DFT results

non-crystalline HfO₂ with 6.7 surface OH groups per square nanometer, reaction O-H* + SiH3Me → O-SiH2Me* + H2 (SiH3Me = methylsilane), supercell area 1.19 nm², p_gas = 10 Pa / transition-state theory on rev-vdW-DF2//r2SCAN+rVV10 (remark: this method missed its lab check on sticking probabilities; one patch of a glass that a learned potential made; other bonds change too) / Arrhenius parameter E_a for the rate constant from the adsorbed state at 250 °C 0.53 eV / log10 of the forward rate constant from the adsorbed state (s⁻¹) at 250 °C 5.9 / log10(k_−1/s⁻¹) for the reverse step at 250 °C 1.6 / log10 γ (γ = reaction probability per collision) at 250 °C -6.0
AbC AbC-stacked parallel PtSe₂-on-HfS₂ heterobilayer, stacking written from the bottom layer up, anion sites capitalized, lattice mismatch fully accommodated by strain / HSE06-D3(BJ) on r2SCAN+rVV10 geometries (remark: not checked against measurements) / electrostatic potential difference (vacuum above minus vacuum below) -76.5 mV
wurtzite Ga₀.₇₅Sc₀.₂₅N containing 16.7 at.% yttrium relative to total cations, fully relaxed Ga₂₈Sc₁₂Y₈N₄₈ supercell, one special quasi-random structure / HSE (remark: not checked against measurements) / ε_⊥(0) relative to c at fixed strain 11.01 / static relative permittivity ε_r along c at constant strain 14.97
the Σ9 (221)[1-10] symmetric tilt grain boundary in diamond-cubic Si / HSE (remark: from thin grains and few k-points, so it can be tenths of an eV off) / theoretical electronic band gap 1.30 eV / highest occupied level minus bulk valence band maximum -0.06 eV / lowest unoccupied level relative to the bulk CBM 0.10 eV
an isolated pair of neutral Tc and Ru atoms, lowest electronic state found, head-on collision, by centre-of-mass energy / scalar-relativistic r2SCAN (remark: not checked against measurements; r2SCAN's free Tc atom has a configuration that isn't the lowest in CCSD(T)) / closest-approach distance at 1 eV 1.650 Å / closest-approach distance at 3 eV 1.596 Å / closest-approach distance at 10 eV 1.482 Å / closest-approach distance at 30 eV 1.326 Å / closest-approach distance at 100 eV 1.112 Å / closest-approach distance at 300 eV 0.905 Å
Ge(O)H₂ → Ge(O)H + H (gas phase) / PBE0-D3(BJ)//ωB97X-D3(BJ) (remark: not checked against measurements) / bond dissociation energy at 0 K 2.77 eV
gas-phase dissociative ionization e⁻ + GaH3(OMe2) → GaH3 + Me2O⁺ + 2 e⁻ / PBE0-D3(BJ)//ωB97X-D3(BJ) (remark: not checked against measurements) / 0 K thermochemical limit for the reaction 10.19 eV
EI fragmentation V(SiH₃)Cl₃ + e⁻ → [SiH₃]⁺ + VCl₃ + 2e⁻ (gas phase) / PBE0-D3(BJ)//ωB97X-D3(BJ) (remark: not checked against measurements) / 0 K thermochemical limit for the reaction 9.56 eV
TiC (space group Fm3̄m), vacancy-mediated Co diffusion, substitutional on the Ti site, paired with V_Ti / PBEsol on r2SCAN geometries (remark: not checked against measurements; an upper bound; a lower path may be missing; activation energies built on it missed their lab check) / barrier to long-range 3D migration 5.86 eV / energy of the highest solute–vacancy exchange transition state above the lowest-energy solute–vacancy pair 4.19 eV
Pd2Si (space group P-62m), O trapped at a vacancy of Si, the lowest of the inequivalent Si sites, O next to 1 Si, host Si displaced off the lattice sites, including the vacancy's formation, O taken from H2O with release of H2, removed Si referred to the pure element / PBEsol on rescaled r2SCAN geometries (remark: not checked against measurements) / solution energy without ZPE correction 4.66 eV / impurity solution energy after r2SCAN zero-point correction 4.42 eV
3-atom Ni cluster on bare β-Si₃N₄(0001), most stable configuration found, no reaction with the surface / rev-vdW-DF2 (remark: the same calculation in r2SCAN+rVV10 missed its lab check; the program warned about an electronic state; a cluster changed between flat and heaped in this method; its magnetic state differs between methods; the surface is metastable, as it has a lower form) / per-atom atomization energy of the supported cluster, to free atoms and the bare surface 4.59 eV
gas-phase dissociative electron attachment e⁻ + BMe2(SMe) → BMe2 + SMe⁻ / r2SCAN-D4//ωB97X-D3(BJ) (remark: not checked against measurements) / 0 K thermochemical limit for the reaction 2.65 eV
MnCl₂(101̄4), reaction Mn(acac)2* → Mn vacancy + Mn(acac)2(g) at a top Mn atom (originally bonded to 5 Cl), 1.58 nm^2 surface supercell / RPBE//r2SCAN+rVV10 (remark: not checked against measurements) / desorption energy of the volatile etch product -0.46 eV
InGaZnO₄ in the amorphous phase, H atom (of a hydroxyl; nearest O at 0.983 and 1.78 Å; its O has Ga at 1.88 Å (which has 4 O), Zn at 2.27 Å (5 O)) at interstitial H (charge -1; as a hydroxyl; nearest metals Zn at 2.2 Å, Ga at 2.4 Å, Ga at 2.6 Å, In at 2.7 Å and Ga at 3.1 Å) / HSE06 on r2SCAN geometries (remark: such values missed their lab check, which had only other elements; a learned potential made the glass; the structure isn't a minimum in HSE06; metals trap two of the electrons, and in HSE06 such forms are almost never as stable as charge +1; includes a lasting rearrangement of the glass) / ²H quadrupole coupling C_Q (eQV_zz/h) 0.241 MHz / asymmetry parameter of the nuclear quadrupole interaction 0.10
amorphous In-Ga-Zn oxide (In:Ga:Zn = 1:3:2), O vacancy (charge +1; the missing O was bonded to 3 Ga; nearest metals Ga at 1.7 Å, Ga at 1.7 Å, Zn at 3.1 Å, Ga at 3.3 Å and Zn at 3.3 Å) / r²SCAN (remark: not checked against measurements; a learned potential made the glass; this form is never the stable one in HSE06) / rms width of the whole ESR spectrum from In, Ga and H hyperfine coupling 79.0 mT / rms EPR linewidth ΔB_rms (whole pattern, In, Ga and H hyperfine structure, top-contributing nucleus left out) 12.1 mT / participation ratio (PR) of the spin density as a fraction of a roughly 170-atom cell 0.040
Ni₂Al₃ (space group P3̄m1), Ni-site vacancy (V_Ni) / RPBE (remark: the same calculation in r2SCAN missed its lab check on diffusion in compounds) / migration barrier in the basal plane 2.22 eV / E_a for diffusion in the a–b plane, formation energy included, stoichiometric material at 300 °C 2.92 eV / activation energy for migration along [001] 2.40 eV / E_a of diffusion along [001], formation energy included, stoichiometric material at 300 °C 3.10 eV
α-quartz SiO₂, complex of B replacing Si and H at an interstitial site (B_Si–Hᵢ), charge state 0 / r²SCAN / QTAIM charge of a single Si atom 3.1 Å away from the defect centre 3.23 e / QTAIM charge of a single O atom 3.3 Å away from the defect centre -1.62 e / QTAIM charge of a single Si atom 3.5 Å away from the defect centre 3.23 e / QTAIM charge of a single O atom 3.5 Å away from the defect centre -1.62 e / QTAIM charge of a single O atom 3.7 Å away from the defect centre -1.62 e / QTAIM charge of a single O atom 3.9 Å away from the defect centre -1.62 e
boron at the coincidence-lattice interface between Ru(0001) and the Ta-terminated (0001) face of WC-type TaN, lowest-energy site, one solute atom per 1.01 nm², 16:13 surface unit cell match, twist angle 13.9°, TaN strain 2.2% and 2.2% / r²SCAN (remark: an idealized interface, with no sites tried inside the TaN) / shortest B–Ru interatomic distance involving the solute 2.03 Å / shortest B–Ta interatomic distance involving the solute 2.26 Å / QTAIM charge of the B solute -0.71 e / site volume of the B solute from Voronoi tessellation 10.4 Å3
pristine Mo(110) compared with an amorphous Si₃N₄ surface carrying 4.3 NH₂ and 4.3 NH groups per nm², initial uptake of Mo(CO)6 after the inhibitor CF3COOH (100 Pa; a layer with a one-molecule gap in each cell wherever it stays), 10 Pa precursor partial pressure / transition-state theory on rev-vdW-DF2//r2SCAN+rVV10 (no better than guessing on published processes) (remark: this method missed its lab check on sticking probabilities; first steps on ideal surfaces, not a film's selectivity; one patch of a glass that a learned potential made; the slab has a lower form; this approach missed its lab check on selectivity; uptake on Mo(110) is rough; uptake on Si3N4 may be too high) / base-10 logarithm of the uptake rate on Mo(110) relative to Si₃N₄ at 150 °C 5.1 / base-10 logarithm of the uptake rate on Mo(110) relative to Si₃N₄ at 250 °C 4.3 / base-10 logarithm of the uptake rate on Mo(110) relative to Si₃N₄ at 350 °C 3.4
gaseous GaCl2(PMe3), name: dichloro(trimethylphosphine)gallium / ωB97M-V//ωB97X-D3(BJ) (remark: not checked against measurements) / AEA 2.25 eV
wurtzite GaN (space group P63mc), As on N's site next to a vacancy of Ga, net spin 0 μB at charge -1 and 1 μB at charge -2 / HISS (remark: the same atoms are lower as another defect; one charge is never the lowest (negative U); this method missed its lab check) / (-/2-) defect level above the top of the valence band 2.69 eV / (-/2-) defect level below the bottom of the conduction band 1.36 eV
the reaction acac* + CH3CH2OH* → Hacac* + CH3CH2O* on Ni(111), Hacac: acetylacetone (enol), acac: acetylacetonate / r2SCAN+rVV10//rev-vdW-DF2 (remark: not checked against measurements) / reaction energy E_rxn, non-interacting separate adsorbates -0.16 eV
surface dissociation step Si₂Cl₆* + * → SiCl₂SiCl₃* + Cl* on Co/Si-terminated CoSi(100) / harmonic transition-state theory on RPBE//rev-vdW-DF2 (remark: an adsorbate has partly split) / log10 of the backward rate constant in site⁻¹ s⁻¹ at 300 °C and unit coverages 4.5
amorphous oxide with a metal composition of In:Ga:Zn = 1:3:6, O atom (bonded to 2 Ga and 1 Zn; 3.29 Å from the defect) at interstitial H (charge +1; as a hydroxyl; nearest metals Ga at 2.4 Å, Zn at 2.6 Å, Zn at 2.7 Å, Zn at 2.8 Å and Ga at 3.2 Å) / HSE06 on r2SCAN geometries (remark: such values missed their lab check; a learned potential made the glass) / C_Q(¹⁷O) 5.06 MHz
gas-phase ion-pair formation e⁻ + SiMe2F2 → SiMe2F⁺ + F⁻ + e⁻ / CCSD(T)//ωB97X-D3(BJ) (remark: not checked against measurements) / 0 K thermochemical limit for the reaction 10.48 eV
S substituting for Al at the Σ3 (111)[11̄0] symmetric tilt grain boundary in CsCl-type RuAl, GB solute coverage = 3.24 atoms nm⁻² / LAK + Landauer transport (remark: the same calculation in r2SCAN missed its lab check on pure metals' clean boundaries; the functionals differ widely on the added resistance; may not be converged) / impurity-induced excess boundary resistance (resistance × area) 0.21 fΩ m² / area-normalized resistance 1.73 fΩ m² / average electron reflection coefficient 70.7 % / specific Landauer conductance (per unit area) 0.4074 ×10¹⁵ S/m²
the reaction CH2CH* → C2H2* + H* on Al/Co-terminated CoAl(110) / rev-vdW-DF2 / breaking C-H bond distance at the TS 1.56 Å / ν_imag of the transition state (magnitude, slab frozen) 704 cm-1 / transition-state net Bader charge of the adsorbate -1.22 e / E_ZPE(TS) − E_ZPE(IS) -0.13 eV
one Ag atom on suspended single-layer 1H-TaS₂ containing one Ta vacancy / r2SCAN+rVV10 on rev-vdW-DF2 geometries (remark: this method missed its lab check; noisy, as this method makes the sheet falsely magnetic) / adsorption energy at the most stable site, relative to the isolated atom (positive = bound) 4.11 eV / energy at the top of the pass-through barrier, relative to the atom far from the sheet -3.12 eV / most favourable site energy, adatom on the perfect sheet taken as zero -2.04 eV / energy at the top of the pass-through path measured from the adatom state on the pristine monolayer -1.05 eV
gaseous CoO2⁻, quintet, anion of: cobalt dioxide / B2GP-PLYP-D3(BJ)//ωB97X-D3(BJ) (remark: the singlet is spin-contaminated, so the true gap may differ much) / E(singlet) − E(quintet) 0.08 eV
bare TiN(100), reaction Ru(dmbd)(CO)3 → Ru(dmbd)(CO)2* + CO* (Ru(dmbd)(CO)3 = tricarbonyl(2,3-dimethylbutadiene)ruthenium), 1.16 nm² cell, gas at 10 Pa / transition-state theory on r2SCAN+rVV10 (remark: this method missed its lab check on sticking probabilities; with estimated vibrations) / lg(A/s⁻¹) for the forward reaction of the adsorbed reactant, T = 250 °C 13.8 / log10 of the forward rate constant from the adsorbed state (s⁻¹) at 250 °C 6.1
the gas-phase dissociation ZrCl⁺ → Zr + Cl⁺ / ωB97M-V//ωB97X-D3(BJ) (remark: not checked against measurements; an atom's spin-orbit lowering may be too small) / dissociation energy D_0 11.10 eV
bare CoSi2(111), ending in a Si-Co-Si trilayer, O atom (bonded to N, and to Si of the surface) of intact adsorbed Co(CO)3(NO), coverage 0.91 per nm² / r2SCAN ΔSCF on r2SCAN+rVV10 geometries (remark: its lab check passed, but had no case like this; at best metastable, as a reacted form is lower) / O 1s binding energy (referenced to the Fermi level, calibrated to one measured line) 530.92 eV